1. dissociation of adsorbed CCO into adsorbed C2 and O on O-precovered Mo(110) (10.7 O atoms per nm²), A = 1.12 nm²: rev-vdW-DF2 (remark: not checked against measurements; the layer rearranges into a higher form than its reference, and a lower one may exist; the layer has a lower arrangement that the search missed) ΔE_rxn (species adsorbed separately) 0.01 eV
2. clean (0001) surface of ruthenium, reaction Ru(C6H6)(chd) → C12H13Ru* + H* (by C-H scission; Ru(C6H6)(chd) = (benzene)(1,3-cyclohexadiene)ruthenium) at a full inhibitor layer of bis(dimethylamino)dimethylsilane (bound by SiMe2(NMe2)2 → SiC6H17N2* + ½ H2; 1.9 per nm²), supercell area of 1.57 nm²: rev-vdW-DF2//r2SCAN+rVV10 (remark: not checked against measurements; an unconfirmed saddle; the inhibitors move aside, over an unknown barrier) transition-state level, with the zero of energy at the separated reactants 0.43 eV, activation barrier from the adsorbed state 1.07 eV, shift of the transition-state energy by the inhibitor, inhibited less uninhibited surface, each at its best site 3.05 eV
3. β-Si₃N₄, hydrogen at an interstitial site neighboring oxygen at an interstitial site (Hᵢ–Oᵢ), total magnetic moment 1 μB for q = 0 and 0 μB for q = -1, metastable configuration at q = 0: HSE06 + one-dimensional multiphonon theory (remark: one charge is never the lowest (negative U); from an extrapolated curve; near or past the s-wave limit, so it only shows fast capture; such values missed their lab check badly, and real capture can be far faster) direct NMP hole capture cross section, 300 K, charge state -1 1.2e-13 cm², direct NMP hole capture cross section, 150 K, charge state -1 2.7e-13 cm², direct NMP hole capture cross section, 450 K, charge state -1 7.5e-14 cm², direct multiphonon rate coefficient for hole capture at T = 300 K into the defect with initial charge q = -1 1.4e-06 cm³/s, Ea of the hole-capture cross-section σp(T) around 300 K (initial charge state q = -1) -0.03 eV
4. gas-phase dissociation StBu → (CH3)2CS + CH3, parent molecule: tert-butanethiyl radical: B2GP-PLYP-D3(BJ)//ωB97X-D3(BJ) (remark: not checked against measurements) BDE(0 K) 1.29 eV
5. InGaZnO₄ in the amorphous phase, Zn atom (bonded to 4 O; 3.15 Å from the defect) at interstitial H (charge -1; as H on metal; nearest metals Zn at 1.7 Å, Zn at 1.8 Å, Ga at 3.0 Å, Ga at 3.0 Å and Zn at 3.2 Å): DFT-r2SCAN (remark: such values missed their lab check; a learned potential made the glass; usually not the lowest form at this charge) zinc-67 quadrupolar coupling C_Q 15.7 MHz, electric-field-gradient (EFG) asymmetry η 0.51
6. 3C-SiC (space group F-43m), Ir on C's site, charge +1, no free-carrier scattering: PBEsol (partly with r2SCAN force constants) + T-matrix and Boltzmann transport (remark: the same calculation in r2SCAN missed its lab check on dopants that give free carriers; the defect's scattering is probably a little low; from a small supercell, whose images affect the defect strongly) critical defect density nc for a 10% loss of lattice thermal conductivity (LTC) at 300 K 2.9e+18 cm^-3, critical defect density nc for a 50% loss of lattice thermal conductivity (LTC) at 300 K 4e+19 cm^-3
7. tetragonal ZrO₂ (P42/nmc) with cation sites 6.25% occupied by Ge and O sites 1.56% vacant, uncompensated, fully relaxed, single Zr₃₀Ge₂O₆₃ SQS: HSE06 on r2SCAN+rVV10 geometries (remark: the same calculation in r2SCAN+rVV10 missed its lab check) energy above the polar orthorhombic phase (Pca2_1) -11.9 meV per formula unit
8. monoclinic ZrO₂ (space group P2₁/c), interstitial hafnium (Hfᵢ) diffusion, path: the lowest for long-range travel along one line, charge +4: DFT-r2SCAN (remark: a rival form or path lies close; not checked against measurements) energy barrier to migration with the cell volume changed hydrostatically by -1.5% 2.359 eV, energy barrier to migration with the cell volume changed hydrostatically by +1.5% 1.979 eV, migration energy at -2% biaxial strain in the (001) plane 1.870 eV, migration energy at +2% biaxial strain in the (001) plane 2.311 eV, Em under [100] uniaxial stress at -1% strain 2.237 eV, Em under [100] uniaxial stress at +1% strain 2.046 eV
9. the reaction PH* → H* + P* on Mo/N-terminated β-Mo2N(001): harmonic transition-state theory on r2SCAN+rVV10//rev-vdW-DF2 (remark: the same calculation in rev-vdW-DF2 missed its lab check on barriers; the program warned about an electronic state; the saddle is mainly another motion than the bond's breaking) 200 °C forward rate constant, log10(k/s⁻¹) 10.3, 300 °C forward rate constant, log10(k/s⁻¹) 10.8, 400 °C forward rate constant, log10(k/s⁻¹) 11.1
10. pristine tungsten (110) substrate, C atom (in C6H17N3Si; bonded to 3 H and N; C-N 1.47 Å; one of 4 alike) of reacted SiH(NMe2)3 (split into C6H18N3Si (on W) and H (on W)), adsorbed at a surface density of 0.88 × 10¹⁴ per cm²: PBEsol ΔSCF on r2SCAN+rVV10 geometries (remark: its lab check passed, but had no case like this; other products may be lower) C 1s core-level binding energy relative to EF (calibrated against one experimental peak) 285.57 eV
11. AlHCl(ads) → AlH(ads) + Cl(ads) on Al-terminated θ-phase CuAl₂(001): rev-vdW-DF2 (remark: this method missed its lab check) barrier height from the adsorbed reactant to the transition state 0.39 eV
12. Hf₂Si₂O₅N₂ glass, reaction Si-N + NH3 → Si-NH2 + H-N of one molecule with one Si-N bond, attack on Si bonded to 2 O and 2 N, at one 1.78 Å bond chosen for a low-energy TS, the leaving N linked to 1 Si and 3 Hf with angles of 98°, 112° and 136° to that bond: transition-state theory on r2SCAN+rVV10 (remark: not checked against measurements; a learned potential made the glass; other bonds change too; may be several orders of magnitude too high; the search is unsure in glasses with a metal; the highest of 2 saddles; rough, as the saddle's unstable mode wasn't resolved; a higher saddle may lie on the way; no tunnelling or back reaction) log₁₀ of the pseudo-first-order rate constant per bond in s⁻¹, in equilibrium with gas at 1 bar and 25 °C 5.4